Computed values

crystal & space group & system & functional & result \\
\hline
tetragonal ScZn$_{2}$Ge & P4/mmm & - & r2SCAN+rVV10 & electronic density of states near the Fermi level (within about 0.4 eV) 0.278 states/eV per atom \\
In3Ga2PSb4 & R3m & Bi substituting for Sb (site 2 of 4), 1 in 16 & DFT (LDA) & electronic density of states near the Fermi level (within about 0.4 eV) 0.113 states/eV per atom \\
tetragonal LaRu$_{2}$GeP & I4mm & neutral La interstitial, 25-atom supercell & DFT-PBEsol & electronic density of states near the Fermi level (within about 0.4 eV) 0.412 states/eV per atom \\
rhombohedral Nb$_{3}$WPt$_{2}$Al$_{6}$ & R3m & - & DFT-r2SCAN & electronic density of states near the Fermi level (within about 0.4 eV) 0.366 states/eV per atom; G$_{VRH}$ 123.0 GPa; Young's modulus (Voigt–Reuss–Hill average) 303.1 GPa; ΔH$_{mix}$ relative to W$_{2}$PtAl$_{3}$ (R-3m) and Nb$_{2}$PtAl$_{3}$ (R-3m) -17.92 meV/atom; Hill-averaged Poisson ratio 0.232; longitudinal wave velocity of the polycrystalline aggregate 6.213 km s⁻¹ \\